Task: estimate the a mean-field microkinetic model on RPBE//rev-vdW-DF2 (worse than guessing on published processes) result for TiSi₂ thermal ALD with sequential TiCl₄ and SiH₂Cl₂ pulses on Si-terminated C54-type TiSi₂(111) (doses: 10 Pa for 2 s then 100 Pa for 10 s, with 5 s purges) (remark: this model missed its lab check; saturation is unsure, as dense layers rebuild the surface; no growth of TiSi2; that may be false, as this functional puts deposition too far uphill).
Answer: net growth per cycle (GPC) of Si at 100 °C 0.00 atoms/nm², net growth per cycle (GPC) of Ti at 100 °C 0.00 atoms/nm², net growth per cycle (GPC) of Si at 300 °C 0.00 atoms/nm², net growth per cycle (GPC) of Ti at 300 °C 0.00 atoms/nm², net growth per cycle (GPC) of Si at 400 °C 0.00 atoms/nm² and net growth per cycle (GPC) of Ti at 400 °C 0.00 atoms/nm²